Formula	Symmetry	Functional	Result
CsNpTe2	P63/mmc	r2SCAN+rVV10	principal EFG component V_zz at the Cs site -9.73 ×10²¹ V/m²; η_Q(Cs) 0.05; magnitude of the Cs quadrupole coupling constant 0.807 MHz; max. NQR freq. (Cs) 0.173 MHz; principal EFG component V_zz at the Te site -0.96 ×10²¹ V/m²; η_Q(Te) 0.06
La3RuIn	P63/mmc	DFT-r2SCAN	principal EFG component V_zz at the La site 8.40 ×10²¹ V/m²; η_Q(La) 0.48; magnitude of the La quadrupole coupling constant 41.9 MHz; max. NQR freq. (La) 8.76 MHz; principal EFG component V_zz at the Ru site -16.4 ×10²¹ V/m²; η_Q(Ru) 0.00